{"formula": "Cmcm Ta3N5(001) covered by P-31m PbSb2O6(10-11)", "xc": "r2SCAN+rVV10", "work of separation (WoS) [J m-2]": 2.09, "minimum interfacial distance [Å]": 2.01, "dipole-induced potential shift at the interface [eV]": 0.668}
{"formula": "I4/mmm In(101) covered by P4/mmm MnGa(001)", "xc": "r2SCAN+rVV10", "work of separation (WoS) [J m-2]": 2.28, "minimum interfacial distance [Å]": 2.74}
{"formula": "interface between Ni(001) and CaWO4(001) (scheelite type)", "xc": "r2SCAN+rVV10", "remark": "this method failed a lab check: a work of adhesion's change between two substrates", "interfacial cleavage energy [J m-2]": 1.21, "adhesion energy Wad (capped at twice the metal's surface energy) [J m-2]": 1.21, "contact angle θ [°]": 126}
{"formula": "P-3m1 CaZn2P2(0001) on Pm-3m CsPbF3(100)", "xc": "r2SCAN+rVV10", "work of separation (WoS) [J m-2]": 0.525, "minimum interfacial distance [Å]": 2.08, "dipole-induced potential shift at the interface [eV]": 2.85}